Q: What does r2SCAN+U give for YFeGe2O7 (space group C2/m)?
A: The electrons per atom (filled shells, Y 4d) is 1.1, the band centre from the valence band top (filled shells, Y 4d) is -2.89 eV, the electrons per atom (filled shells, Fe 3d) is 5.6, the band centre from the valence band top (filled shells, Fe 3d) is -5.40 eV, the electrons per atom (filled shells, Ge 4s) is 0.5 and the band centre from the valence band top (filled shells, Ge 4s) is -7.15 eV.